With EAM (force field), we obtain for W7Co (Cmmm) (remark: without LO-TO splitting) a highest phonon wavenumber at q = 0 (without LO–TO splitting) of 238 cm-1.
Calculations on MgSnZn$_2$O$_4$ (Cm) with DFT-PBEsol yield an average electron effective mass of 0.67 m_0.
With DFT (LDA), we obtain for a sheet of Ta3NbS8 (+3% biaxial strain in its plane) a DOS within ~0.2 eV of E$_F$ of 0.713 states/eV per atom, a strain energy per atom of 25.47 meV per atom and an average in-plane stress (tensile positive) of 4.400 N/m.
Calculations on Rb3K3Ag2O2 (P-4m2) with PBE0 yield a calculated E$_g$ (direct) of 1.782 eV.